Simulation summary

monoclinic HfO2 (space group P21/c), tungsten on the hafnium site adjacent to a missing oxygen atom (W_{Hf}–v_{O}), on the O site with 3 Hf neighbours at a mean 2.08 Å, net spin 2 μB at charge 0 and 3 μB at charge -1, in a metastable form at charge 0 by DFT-HSE06 (remark: such values missed their lab check) -> relaxation energy (charge 0, from the geometry of charge -1) 1.03 eV, Huang Rhys factor (charge 0, from the geometry of charge -1) 24, effective phonon energy (charge 0, along the 0/-1 configuration coordinate) 36 meV, relaxation energy (charge -1, from the geometry of charge 0) 1.01 eV, Huang Rhys factor (charge -1, from the geometry of charge 0) 24, effective phonon energy (charge -1, along the 0/-1 configuration coordinate) 36 meV
orthorhombic Si1 Ti1 (space group Pnma), Br_{i} diffusion, at rest Br takes a site of Si and pushes that atom out, at the highest saddle for diffusion in three dimensions, Br next to 6 Ti and 4 Si, host Si displaced off the lattice sites by DFT-r2SCAN -> shortest Br-Ti distance 2.44 Å, shortest Br-Si distance 2.75 Å, distance of Br from the nearest ideal Si site (a vacated one) 0.53 Å
(101) face of α-cristobalite (SiO2) bearing 4.9 single silanols (≡Si–OH) per square nanometre, reaction O-B(OEt)2* + H2O → O-B(OH)(OEt)* + EtOH (co-reactant's ligand exchange; following O-H* + B(OEt)3 → O-B(OEt)2* + EtOH; the grafted B is bonded to one O of the surface), 1.63 nm² cell by transition-state theory on rev-vdW-DF2//r²SCAN+rVV10 (remark: r2SCAN+rVV10 missed its lab check on barriers; the products lie above the transition state) -> log10 of the rate of crossing the barrier in s⁻¹ (from the gas at 1 Torr, per free site, 100 °C) 1.3, log10 of the rate of crossing the barrier in s⁻¹ (from the gas at 1 Torr, per free site, 200 °C) 1.1, log10 of the rate of crossing the barrier in s⁻¹ (from the gas at 1 Torr, per free site, 300 °C) 1.0, log10 of the rate of crossing the barrier in s⁻¹ (from the gas at 1 Torr, per free site, 400 °C) 1.0, log10 of the rate constant of crossing the barrier in s⁻¹ (from the adsorbed state, 100 °C) 4.3, log10 of the rate constant of crossing the barrier in s⁻¹ (from the adsorbed state, 200 °C) 5.9
ZrB2 (space group P6/mmm), F trapped at a vacancy of Zr, F next to 1 B by DFT-r2SCAN -> Bader charge of F -0.85 e, Bader volume of F 9.3 Å³
(001)-oriented polar orthorhombic Hf0.5Zr0.5O2 (space group Pca2_1) between short-circuited (110)-oriented tungsten electrodes, 8 cation planes thick, ordered alloy, bcc W strained to fit the film, abrupt single-domain model, polarization counted from cubic fluorite, polarized from bottom to top, with one added O atom between cation planes 2 and 3 from the bottom, one per 79 Å², neutral cell, planes counted from the interface that the polarization points away from by r²SCAN+rVV10 (remark: not checked against measurements; the added atom left the layer that it was put in) -> density of states at the Fermi level in cation plane 1 0.078 per eV per cation, density of states at the Fermi level in cation plane 2 0.0040 per eV per cation, density of states at the Fermi level in cation plane 3 0.00020 per eV per cation, density of states at the Fermi level in cation plane 4 2e-05 per eV per cation, density of states at the Fermi level in cation plane 5 5.2e-05 per eV per cation, density of states at the Fermi level in cation plane 6 0.00062 per eV per cation
amorphous In-Zn oxide (In:Zn = 1:2), O atom (neighbours Zn at 2.02 Å (which has 4 O), In at 2.14 Å (6 O), In at 2.18 Å (6 O)), defect-free, quenched sample 5 by LAK ΔSCF on r²SCAN geometries (remark: not checked against measurements; a learned potential made the glass) -> core-level O 1s binding-energy shift (relative to its element's mean in the defect-free film) 0.01 eV
zinc-blende GaAs (space group F-43m), Pt on Ga's site, charge -2, spin 1/2, about Cs symmetry, nucleus: As with 1 Pt at 2.42 Å and 3 Ga at 2.43 to 2.44 Å, 2.42 Å from the atom with the most spin by DD-PBE0 on HSE06 geometries (remark: the isotropic part lacks core polarization) -> isotropic ⁷⁵As hyperfine coupling a 398 MHz, axial ⁷⁵As hyperfine coupling b (A∥ = a + 2b) 46.4 MHz
N_O in amorphous Ga-Zn oxide (Ga:Zn = 2:1), at an O site originally bonded to Ga at 1.83 Å, Ga at 1.84 Å, Zn at 2.02 Å, Fermi level at the conduction band minimum, against ½N2 and ½O2 by DFT-r2SCAN (remark: a learned potential made the glass; not checked against measurements, and a related check on crystals missed; one site in one model) -> formation energy (charge +1) 6.28 eV, formation energy (charge -1) 4.06 eV
missing nitrogen atom near the interface of Al0.5Ga0.5N coherently grown on GaN(0001), 0.9 Å into the GaN from interface 2, the N face, (000-1), of GaN against Al0.5Ga0.5N, at a site bonded to 1 Al + 3 Ga by DFT-HSE06 (remark: one site in one model; one charge is only metastable; this method missed its lab check) -> vertical level above valence band of GaN (charge -1 to 0) 2.58 eV, relaxation energy after the vertical transition (charge -1 to 0) 0.78 eV, mass-weighted displacement ΔQ between the charge states (0/-1) 2.8 amu^½ Å
adsorbate-free (100) surface of Si0.5Ge0.5 with p(2×2)-ordered tilted dimers, surface Si atom (bonded to Si and 2 Ge, and to Ru of the adsorbate; 0.4 Å below the adsorbate-free surface's top heavy atom) beside intact adsorbed Ru(EtCp)2, coverage 0.82 per nm² by r²SCAN on r²SCAN+rVV10 geometries (remark: one random arrangement of the alloy; partly dissociated, with a bond stretched by over 18%) -> Bader charge of Si (ground state) 0.26 e, Bader charge of Si (with the core hole, counting its charge) -0.63 e
gas-phase dissociative ionization e⁻ + LaCp2H → LaCpH⁺ + Cp + 2 e⁻ by PBE0-D3(BJ)//ωB97X-D3(BJ) (remark: not checked against measurements) -> thermochemical threshold energy at 0 K 9.19 eV
wurtzite CdSe, space group P6₃mc (No. 186), doped with I at 1.39% of the Se sites (2.4×10^20 cm^-3), periodic array of neutral dopants, at the undoped r2SCAN+rVV10 lattice, no spin-orbit coupling by TASK on r²SCAN geometries (remark: not checked against measurements) -> dopant scattering potential for electrons (rms matrix element times cell volume, between states 0.30 Å⁻¹ apart and 0.56 eV from the band edge) 130 eV Å³